Calculated properties

CCHC(C)CHCHCC adsorbed on Ru(0001)
functional: rev-vdW-DF2
smallest bond length between C of the adsorbate and Ru of the surface: 1.97 Å
d_max(C-C) within the adsorbate: 1.48 Å